Q: What does WC give for Rb2NaInI2Cl2 [P2/m]?
A: The calculated electronic band gap is 2.96 eV.

Task: estimate the DFT-HSE06 result for cubic Al2 C1 N1 Sc6 [Fm-3m, #225] (under uniaxial strain of +2.4% in the [111] direction).
Answer: calculated electronic band gap 0.00 eV

Q: What does DFT-HSE06 give for orthorhombic Ir1 Ru2 W1 [Ama2, #40]?
A: The calculated electronic band gap is 0.00 eV.

Task: estimate the DFT-PBEsol result for monoclinic Ba1 Sn2 Te4 Tl2 [C2/m, #12] (under uniaxial strain of -3% in the [010] direction) (remark: doubtful: the gap is so narrow that the bands may be crossed or inverted).
Answer: calculated electronic band gap 0.06 eV

Task: estimate the HSEsol result for tetragonal Cu1 Mn1 Se2 [P-4m2, #115].
Answer: calculated electronic band gap 0.00 eV

Q: What does DFT-HSE06 give for orthorhombic Al1 As2 In3 Sb2 [Pmm2, #25] (under uniaxial strain of +2% in the [010] direction)?
A: The calculated electronic band gap is 0.30 eV.

Q: What does RS-DDH give for rock-salt barium monotelluride (under biaxial strain of +1.5% in the (001) plane)?
A: The calculated electronic band gap is 2.60 eV.

Q: What does LAK give for orthorhombic Mg1 S1 Se1 Zn1 [Pmm2, #25] (under biaxial strain of -1% in the (001) plane)?
A: The calculated electronic band gap is 3.02 eV.

Q: What does DFT-HSE06 give for tetragonal Cu1 Hf1 Pd1 Ti1 [P4mm, #99]?
A: The calculated electronic band gap is 0.00 eV.

Q: What does HSE12s+SOC give for orthorhombic lutetium monosilicide [Cmcm, #63]?
A: The calculated electronic band gap is 0.00 eV.
When it is measured, the band gap is 0 eV (metallic, no gap).

Q: What does DFT-HSE06 give for ScAlN2 [R3m] (-2% biaxial strain in the (11-20) plane)?
A: The calculated electronic band gap is 4.11 eV.

Q: What does DFT-HSE06 give for trigonal F6 Ge1 K1 La1 [P3, #143]?
A: The calculated electronic band gap is 6.11 eV.

Q: What does DFT-HSE06 give for LaRu2B2 [Fddd]?
A: The calculated electronic band gap is 0.00 eV.

Q: What does DFT-r2SCAN give for TiHg [Pmma]?
A: The calculated electronic band gap is 0.00 eV.

Task: estimate the PBEsol+D3(BJ) result for tetragonal Al1 Bi1 O3 [P4mm, #99] (pressurized to 5 GPa).
Answer: calculated electronic band gap 1.80 eV

Task: estimate the vdW-DF-cx result for trigonal Cs2 F6 In1 Li1 [P-3m1, #164] (strained +0.75% in shear between [11-20] and [0001]).
Answer: calculated electronic band gap 5.73 eV

Q: What does AM05 give for tetragonal Au1 Mn1 Nb1 Ti1 [P4mm, #99]?
A: The calculated electronic band gap is 0.00 eV.

Task: estimate the OFR2 result for tetragonal Pd2 Ta5 [I4/mmm, #139] (under biaxial strain of +2.4% in the (001) plane, other dimensions fixed).
Answer: calculated electronic band gap 0.00 eV

Q: What does DFT-HSE06 give for triclinic Bi1 Br2 I4 Na2 Tl1 [P1, #1]?
A: The calculated electronic band gap is 3.10 eV.

Q: What does vdW-DF give for trigonal Nb1 Re1 Se2 Te2 [P3m1, #156]?
A: The calculated electronic band gap is 0.00 eV.

Task: estimate the HISS result for monoclinic Ge1 Mn2 Pd2 Si3 Sr2 [C2, #5].
Answer: calculated electronic band gap 0.00 eV

Task: estimate the DFT-PBEsol result for rhombohedral Hf1 Mo1 Nb2 O6 [R3, #146] (at the lattice parameters of HfV<sub>2</sub>MoO<sub>6</sub>) (remark: doubtful: the cells may be in different spin or electronic states, so their differences needn't come from the stated change).
Answer: calculated electronic band gap 0.00 eV

Q: What does DFT-HSE06 give for orthorhombic ordered ScSb<sub>0.2</sub>As<sub>0.8</sub> [Immm, #71]?
A: The calculated electronic band gap is 0.00 eV.

Q: What does AM05 give for monoclinic Bi1 Na2 Te4 Y1 [P2/m, #10]?
A: The calculated electronic band gap is 1.40 eV.